DFT results

We ran r²SCAN on r²SCAN+rVV10 geometries on a surface Hf atom (bonded to 6 O, and to S of the adsorbate; 3.3 Å below the adsorbate-free surface's top heavy atom) beside intact adsorbed BuSH on amorphous HfO2 with 6.7 OH groups/nm² (adsorbed at an areal density of 0.84/nm²) (remark: one small patch, and a learned potential made the glass) and found that its Bader charge of Hf (ground state) is 2.60 e and its Bader charge of Hf (with the core hole, counting its charge) is 2.72 e.